First-principles data

formula; symmetry; theory; remark; near-Fermi-level density of states (DOS, window half-width ≈ 0.2 eV) [states/eV per atom]; near-E_F spin polarization [%]; maximum atom-resolved spin moment [μ_B]
AlCo4Ti3; #123; SCAN; doubtful; 0.350; 85.91; 1.205